Crystal	System	Functional	Remark	Result
thermal atomic layer deposition of Ir on Ir(111) using Ir(CH2CHCH2)3, NH3 and H2, pulsed in that order	doses: 10 Pa for 2 s then 100 Pa for 10 s then 100 Pa for 10 s, with 5 s purges	a mean-field microkinetic model on optB88-vdW//rev-vdW-DF2 (worse than guessing on published processes)	this model missed its lab check; the precursor already loosens a ligand as it lands; the model has no sink for the precursor's carbon, so any that stays limits growth; unlimited, CVD-like growth from an endless supply of gas, with solid C favoured	net growth per cycle (GPC) of Ir at 400 °C 2.0 atoms/nm²
In-Ga-Zn oxide (amorphous, 3:1:2 metal atomic ratio)	Ga atom (bonded to 4 O at 1.84 to 1.91 Å), pristine structure from quench run 3	r²SCAN with semicore states	such values missed their lab check; a learned potential made the glass; the sign means little, as η is near 1	⁷¹Ga quadrupolar coupling constant C_Q -16.0 MHz